Simulation summary

Within r²SCAN+rVV10, C22H10O4 (#2) is found to have an electron m* at 24° relative to [110] of 0.99 m_e, an electron m* at 18° relative to [1−1−1] of 2.6 m_e and an electron m* at 13° relative to [1−11] of 5.8 m_e.

Pd3Au2In4 (#12) was studied in r²SCAN, where its enthalpy of formation equals -0.39 eV atom⁻¹.

Within r²SCAN, IrPTe (#198) is found to have an electron effective mass for density of states calculations of 0.70 m_e, an effective density of states in the conduction band at room temperature of 1.5e+19 per cm³, an E_CB2 − E_CB1 of 0.59 eV, an effective mass of holes of 0.39 m_e, a DOS effective mass m*_DOS (holes) of 2.1 m_e and a hole effective density of states (Nv) at room temperature of 7.7e+19 per cm³.

Ag7Al (#123) was studied in r²SCAN, where its enthalpy of formation equals -0.01 eV atom⁻¹.

K2CeReO6 (#99) was studied in HSE, where its highest Re on-site moment magnitude within atom-centered spheres equals 0.31 Bohr magnetons.

Sr3CaPt (C2/c) was studied in r²SCAN+rVV10, where its nearest-neighbour Ca–Pt distance equals 2.84 Å and its nearest-neighbour Sr–Pt distance equals 2.94 Å.

Within r²SCAN, CaTi2IrO8 (#65) is found to have a cohesion energy calculated with SO coupling of 5.79 eV atom⁻¹.

NaCeVO5 (#15) was studied in r²SCAN, where its energy separation ΔE to the next valence band equals 0.38 eV.

Within r²SCAN, LaC2BrO6 (#15) is found to have a mh* (⊥ ab plane) of 12 m_e, a hole effective mass along the a axis of 30 m_e and a m*h,b of 45 m_e.

Ba2Mg16In (R3m) was studied in r²SCAN, where its atomic volume equals 26.4 Å3/atom.

Ba6La2Al4O15 (P2/c) was studied in r²SCAN, where its hole eff. mass (c direction) equals 4.5 m_e, its hole effective mass along the a axis equals 12 m_e and its m*h,b equals 32 m_e.

ZnCoAs2O7 (#14) was studied in r²SCAN+U, where its enthalpy of formation equals -1.49 eV atom⁻¹.

wurtzite AlSb (P63mc) was studied in r²SCAN+rVV10, where its bulk modulus B equals 57 GPa. When AlSb (F-43m) is measured, the bulk modulus is 59 GPa (polycrystal, 298 K).

Within r²SCAN, Sr2IrAuN (#123) (remark: metallic, and in good metals electrons carry most of the heat) is found to have a bulk/shear modulus ratio of 1.98, a longitudinal sound velocity of 3.92 km s⁻¹, a S-wave velocity VS of 2.15 km s⁻¹, a Debye velocity of 2.40 km s⁻¹, a T_Debye of 255 K and a κph,min of 0.58 W/m·K.

Within r²SCAN, CrCo3As4 (#6) is found to have an avg. Bader charge (Cr) of 0.93 e, an avg. Bader charge (Co) of 0.20 e and an avg. Bader charge (As) of -0.38 e.

Within r²SCAN, Zr3TiRu4 (#47) is found to have an enthalpy of formation of -0.72 eV atom⁻¹.